Relaxed structures from a DFT study of the aqueous cleavage of the Si-Si bond of SiH2-Si on an edge of a ten-atom cage cut from silicon and capped with H, as on a (100) face (a cluster model of silicon) by HF; 3 further explicit waters

They can include metastable forms and fragments. Learned potentials proposed many of the starting structures.

An intermediate (1 F, 23 H, 3 O and 10 Si atoms, singlet), relaxed in B3LYP-D4 in a continuum of water:
37
pbc="F F F"
Si -2.434 -2.232 2.305
Si -2.606 -1.107 0.254
Si -0.722 -1.643 -1.033
Si 1.273 -0.941 -0.009
Si 1.372 -2.019 2.08
Si -0.491 -1.536 3.421
Si -0.574 0.789 3.707
Si -0.519 1.793 1.585
Si -2.571 1.211 0.602
Si 1.517 1.39 0.232
F 3.079 1.32 -0.808
O 1.038 0.314 -4.27
O 3.263 0.408 -3.214
O -0.532 1.881 -3.009
H -3.63 -1.944 3.149
H -2.402 -3.706 2.076
H -3.844 -1.548 -0.456
H -0.647 -3.123 -1.219
H -0.859 -1.046 -2.39
H 2.377 -1.537 -0.824
H 1.462 -3.492 1.857
H 2.615 -1.616 2.8
H -0.376 -2.26 4.723
H -1.777 1.14 4.522
H 0.613 1.199 4.517
H -0.641 3.268 1.86
H -2.722 1.865 -0.734
H -3.768 1.612 1.4
H 0.987 2.342 -0.796
H 2.368 1.928 1.332
H -1.343 1.434 -2.716
H 2.021 0.378 -3.813
H 3.856 1.003 -3.7
H -0.073 2.131 -2.184
H 3.201 0.776 -2.286
H 1.104 0.627 -5.19
H 0.386 0.941 -3.77

An intermediate (1 F, 23 H, 3 O and 10 Si atoms, singlet), relaxed in B3LYP-D4 in a continuum of water:
37
pbc="F F F"
Si -0.973 3.257 1.561
Si 0.146 1.287 2.17
Si 1.797 0.816 0.566
Si 1.091 0.868 -1.675
Si -0.173 2.811 -2.066
Si -1.952 2.937 -0.547
Si -3.146 0.915 -0.612
Si -1.754 -0.927 -0.132
Si -1.433 -0.447 2.151
Si -0.104 -0.918 -2.613
F 0.616 -0.926 -4.149
O 3.05 -2.746 -1.113
O 0.951 -3.071 0.275
O 1.655 -2.854 2.704
H -2.017 3.564 2.582
H -0.043 4.422 1.523
H 0.82 1.48 3.49
H 2.873 1.846 0.669
H 2.44 -0.494 0.863
H 2.341 1.02 -2.488
H -0.676 2.791 -3.47
H 0.7 4.013 -1.932
H -2.815 4.111 -0.881
H -3.72 0.812 -1.99
H -4.327 1.069 0.294
H -2.813 -2.012 -0.085
H -0.857 -1.597 2.917
H -2.62 -0.013 2.953
H 0.183 -2.314 -2.224
H -1.503 -0.665 -3.024
H 0.965 -2.38 3.2
H 3.421 -1.856 -0.99
H 1.796 -2.911 -0.307
H 1.212 -2.969 1.275
H 0.277 -2.378 0.045
H 2.874 -2.817 -2.066
H 1.717 -3.726 3.128
